{"compound": "CuAuSeS3", "space_group": "P21/m", "method": "r²SCAN", "electrons per atom (filled shells, S 3p)": 4.3, "band centre from the valence band top (filled shells, S 3p) [eV]": -4.32}
{"compound": "Sc2MgRh4Ga", "space_group": "P4/mmm", "method": "r²SCAN", "electrons per atom (filled shells, Sc 3d)": 1.8, "band centre from the Fermi level (filled shells, Sc 3d) [eV]": -2.53, "electrons per atom (filled shells, Rh 4d)": 8.5, "band centre from the Fermi level (filled shells, Rh 4d) [eV]": -2.39, "electrons per atom (filled shells, Ga 4s)": 1.2, "band centre from the Fermi level (filled shells, Ga 4s) [eV]": -6.93}
{"compound": "Ce2Hf2O5Se2", "space_group": "I4/mmm", "method": "r²SCAN", "electrons per atom (filled shells, O 2p)": 4.9, "band centre from the valence band top (filled shells, O 2p) [eV]": -5.44, "electrons per atom (filled shells, Se 4p)": 4.6, "band centre from the valence band top (filled shells, Se 4p) [eV]": -3.09}
{"compound": "VCr5Ge2", "space_group": "P-4m2", "method": "r²SCAN", "electrons per atom (filled shells, V 3d)": 4.0, "band centre from the Fermi level (filled shells, V 3d) [eV]": -2.25, "electrons per atom (filled shells, Cr 3d)": 5.3, "band centre from the Fermi level (filled shells, Cr 3d) [eV]": -2.25, "electrons per atom (filled shells, Ge 4s)": 1.2, "band centre from the Fermi level (filled shells, Ge 4s) [eV]": -10.36}
{"compound": "ordered NbW2.5Mo2.5", "space_group": "C2/m", "method": "r²SCAN", "electrons per atom (filled shells, Nb 4d)": 4.2, "band centre from the Fermi level (filled shells, Nb 4d) [eV]": -2.68, "electrons per atom (filled shells, W 5d)": 4.9, "band centre from the Fermi level (filled shells, W 5d) [eV]": -2.82, "electrons per atom (filled shells, Mo 4d)": 5.2, "band centre from the Fermi level (filled shells, Mo 4d) [eV]": -2.77}
{"compound": "Na3Mn2PuO6", "space_group": "C2/m", "method": "r2SCAN+U", "electrons per atom (filled shells, O 2p)": 5.0, "band centre from the valence band top (filled shells, O 2p) [eV]": -3.26}
{"compound": "IrCu7Zn3", "space_group": "Cm", "method": "r²SCAN", "electrons per atom (filled shells, Ir 5d)": 8.4, "band centre from the Fermi level (filled shells, Ir 5d) [eV]": -2.76, "electrons per atom (filled shells, Cu 3d)": 9.8, "band centre from the Fermi level (filled shells, Cu 3d) [eV]": -3.10, "electrons per atom (filled shells, Zn 3d)": 10, "band centre from the Fermi level (filled shells, Zn 3d) [eV]": -7.60}
{"compound": "Ba2YAlO5", "space_group": "P21/c", "method": "r²SCAN", "electrons per atom (filled shells, Ba 5p)": 5.9, "band centre from the valence band top (filled shells, Ba 5p) [eV]": -10.64, "electrons per atom (filled shells, Y 4d)": 1.3, "band centre from the valence band top (filled shells, Y 4d) [eV]": -1.91, "electrons per atom (filled shells, Al 3p)": 0.8, "band centre from the valence band top (filled shells, Al 3p) [eV]": -2.46}